DFT results

r2SCAN with HSE06 band edges predicts that an O vacancy (VO) in fergusonite LaNbO4 (at (0.15, 0.29, 0.66), Wyckoff 8f, defect E_form minimized over allowed chemical potentials) (remark: further charges may be stable) has a ΔH_f (E_F = E_VBM + E_g/2) of -0.16 eV.
r2SCAN+rVV10 predicts that rhombohedral ScPSe3 (R-3) has a theoretical monolayer band gap of 0.00 eV.
DFT-r2SCAN predicts that the (101) surface of scheelite-type CaMoO4 (I41/a) (ending in O over O, Mo and O) has a surface formation energy of 0.8 J/m^2.
r2SCAN+rVV10 gives a neutral Se vacancy (VSe) in rhombohedral PtSe2 (R-3m) (6c site (0, 0, 0.21), under Se-rich conditions) a formation enthalpy of 2.1 eV.
r2SCAN+U gives a (010) slab of monoclinic MnNbO4 (C2/m) (outermost layer MnNbO4, subsurface MnNbO4, from the bulk band edges) a valence band maximum below the vacuum level of 5.8 eV.
DFT-r2SCAN predicts that the (103) surface of Mg2Rh (I4/mmm) (ending in Mg over Rh) has a mean in-plane tensile surface stress of 1.2 N/m.
r2SCAN with HSE06 band edges predicts that a B antisite on the N site (BN) in tetragonal Sr3BN3 (P4/mmm) (2g position, fractional coordinates 0, 0, 0.34, growth environment where the defect forms most readily) (remark: further charges may be stable) has a formation energy at the VBM for charge state -1 of 5.36 eV and a formation energy at the VBM for charge state -2 of 6.20 eV.
DD-RSH-CAM gives an O vacancy (VO) in orthorhombic Sr2SnO4 (Cmce) (Wyckoff site 8f, x = 0, y = 0.16, z = 0.05) (remark: further charges may be stable) a (2+/0) level relative to the valence band maximum of 4.13 eV and a (2+/0) level's depth below the conduction band minimum of 2.01 eV.
DFT-r2SCAN predicts that a (10-11) slab of rhombohedral Zr2VMo3 (R-3m) (outermost layer half a plane of Mo, subsurface Zr) has a shift of the outer Mo atoms toward the vacuum, relative to the slab midplane of -0.32 angstrom.
r2SCAN+U gives a random alloy of LuNi0.75Fe0.25O3 (Pnma) an average Ni–O nearest-neighbor distance of 1.98 angstrom and an average Fe–O nearest-neighbor distance of 1.97 angstrom.
r2SCAN+rVV10 gives monoclinic Mn2TaSe6 (C2/m) a single-layer total magnetization of 6.87 μB per formula unit, a single-layer thickness (outermost atoms, center to center) of 3.07 angstrom, a basal spacing of the crystal of 5.98 angstrom and a minimum interlayer atom–atom distance of 3.61 angstrom.
r2SCAN with HSE06 band edges predicts that a Sr self-interstitial (Sr_i) in beta-Sr2SiO4 (P21/c) (at the allowed chemical potentials that minimize its formation energy) (remark: further charges may be stable) has a ΔH_f (E_F = E_VBM + E_g/2) of 2.62 eV.